| crystal | space group | theory | magnetic moment per atom [μB/atom] | measured |
|---|---|---|---|---|
| RbInGe | P63/mmc | r2SCAN+rVV10 | 0.00 | - |
| YPd2Ga | Pnma | DFT-r2SCAN | 0.00 | - |
| γ-silicon nitride | - | DFT-r2SCAN | 0.00 | - |
| triclinic mercury(I) monofluorophosphate (Hg2PO3F) | P1 | vdW-DF3-opt2 | 0.00 | - |
| orthorhombic bismuth selenoiodide (BiSeI) | Pnma | r2SCAN+D4 | 0.00 | - |
| monoclinic Na2TiO3 | C2/c | DFT-HSE06 | 0.00 | - |
| tetragonal PbSn2 | I4_1/amd | DFT-r2SCAN | 0.00 | - |
| monoclinic Al6B19O30N5 | Cm | DFT-r2SCAN | 0.00 | - |
| tetragonal potassium tetrafluorobromate (KBrF4) | I4/mcm | DFT-HSE06 | 0.00 | - |
| tetragonal Li3SnBi2 | P4/mmm | r2SCAN+rVV10 | 0.00 | - |
| orthorhombic RbLiCu2Br4 | I222 | r2SCAN+rVV10 | 0.00 | - |
| orthorhombic lithium orthoniobate (Li3NbO4) | Pmn2_1 | DFT-PBEsol | 0.00 | - |
| monoclinic NbSeS | Cm | DFT-r2SCAN | 0.00 | - |
| tetragonal Rb2KTiOF5 | I4 | DFT-r2SCAN | 0.00 | - |
| tetragonal CsInSiS4 | P4/nbm | r2SCAN+rVV10 | 0.00 | - |
| tetragonal BaEu2SiO5 | I4/mcm | DFT-r2SCAN | 1.56 | - |
| inverse Heusler Fe2CoGa | - | DFT-r2SCAN | 1.60 | Fe2CoGa (L2_1, Fm-3m): saturation moment per atom 1.27 μB |
| trigonal ThCH | P-3m1 | r2SCAN+rVV10 | 0.00 | - |
| Sc4C3 | I-43d | DFT-HSE06 | 0.00 | - |
| hexagonal ThMgAlH | P-6m2 | DFT-r2SCAN | 0.00 | - |
| orthorhombic dititanium oxide (Ti2O) | Pnnm | DFT-r2SCAN | 0.00 | - |
| GaBr2O4(ClO2) | P21 | DFT-r2SCAN | 0.00 | - |
| trigonal bismuth uranate (Bi2UO6) | P-3m1 | r2SCAN+D4 | 0.00 | - |
| rhombohedral Li2LuSbS4 | R-3m | DFT-HSE06 | 0.00 | - |